Computed values

Within LDA (VWN), the ordered W₀.₆Mo₀.₄Si₂ (100) surface (space group C2/m) (d_slab = 8.3 Å) (remark: doubtful: it includes the strain energy of another functional's geometry) is found to have a surface energy per unit area of 2.75 J/m2.
Within PBE, the (110) surface of FeCo2Pt (space group Pmmm) (8.4 Å film) is found to have an E_vac − E_F of 4.83 eV.